Computed values

compound & space group & functional & result \\
\hline
Ga3B4P7 & I-4m2 & GGA-PBEsol & elastic constant C13 74.24 GPa; elastic constant C33 242.9 GPa; elastic constant C44 106.0 GPa; Poisson's ratio (Hill average) 0.205; Vickers hardness (empirical estimate) 13.71 GPa \\
SrRhO6I & P312, no. 149 & GGA-PBEsol & elastic constant C13 57.98 GPa; elastic constant C33 110.3 GPa; elastic constant C44 42.18 GPa; Poisson's ratio (Hill average) 0.304; longitudinal speed of sound in a polycrystal 5.466 km/s; transverse speed of sound in a polycrystal 2.898 km/s \\